Crystal; Space group; Theory; Density [g/cm³]; Energy above competing phases [meV/atom]
Fe9Mn3O16; P21/m; r2SCAN+U; 4.98; 2